Simulation summary

According to HSE06, the (101) face of Zn2GeTe4 [I-42m, tetragonal] (21.3 Å thick film) has an ionization energy of 5.67 eV.
At the PBEsol level, the (010) face of sanguite (KCuCl3) (13.7 Å thick film) (remark: not the ground state) shows an ionization energy of 5.42 eV.